SiBr2Cl/ScSi(010) (Sc/Si-terminated, axis convention c < a < b) was studied in RPBE//rev-vdW-DF2 (remark: the same calculation in rev-vdW-DF2 missed its lab check; the program warned about an electronic state; some starts fell apart, so it may be short-lived), where its E_form using HCl, SiH4, HBr and H2 gases as references equals -3.73 eV.